Simulation summary

* W at a (11$\bar{2}$1)[1$\bar{1}$00] STGB in hcp Ru, solute coverage of 1.19 nm⁻²: RPBE (remark: the same calculation in r2SCAN missed its lab check) lowest segregation energy E$_{seg}$,min with respect to the most stable solute site in bulk Ru (negative if bound) -0.15 eV